Simulation summary

According to HSE06, NiRhAl$_2$ (No. 225) (remark: without LO-TO splitting) has a highest zone-center phonon of 334 cm-1.
According to rVV10, PtSSe (No. 156) (at 6 gigapascals) has a density of states within about 0.4 eV of the Fermi level of 0.259 states/eV per atom.
According to r2SCAN+SOC, Au$_2$HgPbTe$_4$ (No. 121) (lattice fixed to that of Au$_2$HgGeTe$_4$) has a density of states within about 0.2 eV of the Fermi level of 0.258 states/eV per atom.
At the PBEsol level, MoRu$_2$Ni$_2$ (No. 107) (applied [001]–[110] shear of +3%) shows a lowest optical phonon at the zone centre (negative if imaginary) of 113.2 cm⁻¹.